{"compound": "pristine p(2×2)-reconstructed Ge(100) with buckled dimers", "system": "surface Ge atom (bonded to 3 Ge, and to O of the adsorbate; 0.6 Å below the adsorbate-free surface's top heavy atom; one of 2 alike) beside intact adsorbed O2, θ = 0.78 nm⁻²", "method": "HSE06 ΔSCF on r²SCAN+rVV10 geometries", "remark": "a 3p hole stands in for the 3d one; at best metastable, as a reacted form is lower", "EB(Ge 3d5/2) (adsorbate-free surface E_vac = 0, calibrated to one experimental line) [eV]": 33.94, "Ge 3d5/2 relative binding energy (substrate line set to zero) [eV]": 0.11}